DFT results

According to ωB97M-V//ωB97X-D3(BJ), gaseous Ni(NH2)2⁻ (anion of: diamidonickel) (remark: a structure keeps a stray imaginary mode) has a ground-state spin multiplicity of 2.
According to PBE0-D3(BJ)//ωB97X-D3(BJ), the gas-phase dissociative ionization e⁻ + SeMe(NHMe) → Se(NHMe) + CH3⁺ + 2 e⁻ (remark: not checked against measurements) has a thermochemical threshold energy at 0 K of 12.21 eV.
According to r2SCAN, tetragonal (P42/nmc) Hf0.5Zr0.5O2 with Sm on 12.5% of the cation sites and compensating vacancies on 3.12% of the O sites (stress-free, one quasi-random Hf14Zr14Sm4O62 cell) (remark: not checked against measurements; the tetragonal cell is distorted, and is tetragonal only on average; nearer to cubic than to tetragonal) has a shortest edge of the pseudocubic cell of 5.144 Å, a middle edge of the pseudocubic cell of 5.161 Å and a longest edge of the pseudocubic cell of 5.163 Å.
At the PBE0-D3(BJ) on r²SCAN+rVV10 geometries level, one H2O molecule in a-SiO<sub>2</sub> (at the migration bottleneck of one glass model, centred 2.48 Å from the nearest atom before gas insertion, tightest contact 1.86 Å from guest H to host O) (remark: the same calculation in r2SCAN+rVV10 missed its lab check on average over such films; a learned potential made the glass; the gas only turns or shifts at the saddle; the barrier is only a lower bound for its path; one of the path's saddles is unconfirmed, so the barrier may be too low; the top is approximate, as no saddle converged) shows a barrier to permeation (highest point of the easiest path through the glass, relative to the free gas) of -0.15 eV and a barrier to diffusion (highest point of the easiest path through the glass, relative to the lowest site) of 0.28 eV.
According to HSE06-D3(BJ)//r²SCAN+rVV10, the reaction SiH3* + H* → SiH2* + H2(g) (elimination from an adsorbed fragment; the group's H leaves with the other site's H) at two bonded surface atoms (Ge-SiH3 and Ge-H) on otherwise H-passivated Si(110) surface (periodic surface cell, 1.25 nm²) (remark: not checked against measurements; may be too high, as the path was followed without spin) has an activation barrier of 2.26 eV.
According to r²SCAN+rVV10, a free-standing (100) film of 6 cation layers cut from polar orthorhombic (Pca21) Hf0.5Zr0.5O2 (polar axis c, Hf and Zr in alternate planes, with 2 HCl taken up on each face per 26 Å² cell) (remark: not checked against measurements) has a surface stress along the cell's 5.04 Å edge (positive if tensile) of -4.67 N/m, a surface stress perpendicular to the cell's 5.04 Å edge (positive if tensile) of -4.92 N/m and a magnitude of the shear surface stress along the cell's 5.04 Å edge of 1.38 N/m.
At the r2SCAN level, a Ga atom (bonded to 4 O; to 6 O without the defect; 2.38 Å from the defect) at an O vacancy (charge +2; the missing O was bonded to 2 In and 1 Ga; nearest metals Ga at 2.4 Å, In at 2.5 Å, In at 2.5 Å, Ga at 3.0 Å and Zn at 3.1 Å) in amorphous InGaZnO<sub>4</sub> (remark: such values missed their lab check; a learned potential made the glass) shows a quadrupole coupling C_Q of ⁷¹Ga of -21.1 MHz and a field-gradient asymmetry η of 0.48.
According to r²SCAN+rVV10//rev-vdW-DF2, the net deposition reaction Pt(CH<sub>2</sub>CHCH<sub>2</sub>)<sub>2</sub> (g) + 1⁄3 Si<sub>3</sub>H<sub>8</sub> (g) -> PtSi (s) + 2 CH<sub>3</sub>CHCH<sub>2</sub> (g) + 1⁄3 H<sub>2</sub> (g) (remark: this method missed its lab check, putting depositions too far uphill) has an electronic reaction energy of -3.65 eV, a reaction free energy with each gas at 1 bar (200 °C) of -4.27 eV, a reaction free energy with each gas at 1 bar (300 °C) of -4.42 eV and a reaction free energy with each gas at 1 bar (400 °C) of -4.57 eV.